compound & space group & functional & result \\
\hline
FeReW & P3m1 & r2SCAN & r.m.s. velocity on the Fermi surface 6.53 10⁵ m/s; ω_p²(majority spin) − ω_p²(minority spin) -4.2 eV² \\
Ru4Ni16Ti3P6 & R3m & r2SCAN & r.m.s. velocity on the Fermi surface 1.01 10⁵ m/s \\